DFT results

1. Sr-Au-Zn compound SrAu5Zn, slab model of the (100) surface, with a thickness of about 11 Å: GGA-PBEsol lattice constant a 5.283 Å, lattice constant b 7.107 Å, mean distance to the nearest neighbour 2.767 Å, height between the outermost atoms 9.666 Å